DFT results

crystal; space group; system; method; remark; ⁶⁹Ga isotropic hyperfine coupling [MHz]; ⁶⁹Ga anisotropic hyperfine parameter b (A∥ = a + 2b) [MHz]
beta-Ga2O3; -; substitutional hafnium impurity at the gallium site adjacent to interstitial oxygen, charge 0, spin 1/2, on the Ga site with 6 O at a mean 2.00 Å, about C1 symmetry, nucleus: Ga with 4 O at 1.83 to 1.89 Å, 2.37 Å from the atom with the most spin; DD-PBE0 on HSE06 geometries; "this charge is never the stable one; the isotropic part lacks core polarization"; -42.9; -1.20
wurtzite GaN; P63mc; Cd on Ga's site next to Sn on Ga's site, charge +1, spin 1/2, about Cs symmetry, nucleus: Ga with 4 N at 1.93 to 1.95 Å, 1.95 Å from the atom with the most spin, mean of 2 alike; r2SCAN on HSE06 geometries; "the isotropic part lacks core polarization; in a test radical the isotropic part was over 25% off the all-electron value"; -71.7; 1.82
zinc-blende GaAs; F-43m; gallium-on-arsenic antisite adjacent to an arsenic-site vacancy, charge +2, spin 1/2, about Cs symmetry, nucleus: Ga with 1 Ga at 2.35 Å and 2 As at 2.43 to 2.44 Å, 2.35 Å from the atom with the most spin; HSE06 hybrid DFT; "probably depends on the cell's size; the isotropic part lacks core polarization"; -75.3; -1.32